Crystal  Space group  System  Method  Result
HfZrO4  -  two-dimensional crystal, uniaxially strained in-plane by +2%, normal to a shortest lattice vector  HSE06@PBE  electron affinity χ 2.54 eV
Sr2ZrTiO6  Amm2  -  PBE0  computed minimum direct band gap 5.593 eV
ZrSn2HfO8  I-4  -  GGA-PBE  enthalpy of formation -2.49 eV/atom
Sr2TiNbO6  P4/mmm  fixed Sr2ZrNbO6 cell  r2SCAN meta-GGA  computed energy gap 0.00 eV
MgGe2ZrO5  P3m1  (0001) plane strained biaxially by -0.75%  r²SCAN+rVV10  harmonic mean of the directional hole effective masses 4.378 m_e; total energy per atom referenced to zero strain 1.522 meV/atom; direction-averaged in-plane stress σ_ip (positive for tension) -2.167 GPa
Al4SbAs3  P-43m  +1.5% biaxial strain in the (001) plane  MACE-MPA-0+D3(BJ) (machine-learned potential)  volume 24.2 Å³/atom
NbWO4  Cmmm  -  GGA-PBEsol  longest O bond length in the first coordination shell 2.065 Å
GeTaCSn  P3m1  -  GGA-PBEsol  density of states within about 0.2 eV of the Fermi energy 0.500 states/eV per atom; mean magnitude of the group velocity on the Fermi surface 4.435 10⁵ m/s